[r2SCAN] intermetallic TaCoNi2 (Amm2): formation energy = -0.26 eV atom⁻¹
[r²SCAN+rVV10] ordered HgTe0.2S0.8 (P3m1): formation energy = -0.16 eV atom⁻¹
[r²SCAN+rVV10] ordered In0.5Al0.5N (Pna2_1): formation energy = -0.90 eV atom⁻¹
[r2SCAN] Ba6In2O (barium indium oxide) (P2_1/c): formation energy = -0.91 eV atom⁻¹
[r²SCANh] Cu2InGaS4 (I-42m): formation energy = -0.72 eV atom⁻¹
[r2SCAN] moganite (SiO2) (C2/c): formation energy = -3.01 eV atom⁻¹ [measured: SiO2 (α-quartz, P3121): formation enthalpy = -217.5 kcal/mol (rotating-bomb calorimetry)]
[r²SCAN+U] Ag2GaCrO4 (silver gallium chromium oxide) (P2/m): formation energy = -1.57 eV atom⁻¹
[r2SCAN] Mg2CdSe3 (magnesium cadmium selenide) (Cmc2_1): formation energy = -1.24 eV atom⁻¹
[r2SCAN] B20 manganese monosilicide (P2_13): formation energy = -0.33 eV atom⁻¹ [measured: formation enthalpy = -60 kJ/mol]
[LDA] SrCo2Ge2 (strontium cobalt germanide) (I4/mmm): formation energy = -0.52 eV atom⁻¹
[PBEsol] intermetallic Nd6Zn5 (I4/mmm): formation energy = -0.26 eV atom⁻¹
[r2SCAN] ScIr3B (scandium iridium boride) (Pm-3m): formation energy = -0.70 eV atom⁻¹
[r2SCAN] ordered CdSnSb0.5P1.5 (C2): formation energy = -0.13 eV atom⁻¹
[HSE06] ScIn3S6 (scandium indium sulfide) (R3): formation energy = -1.00 eV atom⁻¹
[r2SCAN] Na6OTe2 (Fm-3m): formation energy = -1.14 eV atom⁻¹
[r2SCAN] chalcopyrite ZnGeP2 (I-42d): formation energy = -0.29 eV atom⁻¹ [measured: formation enthalpy = -96.7 kJ/mol]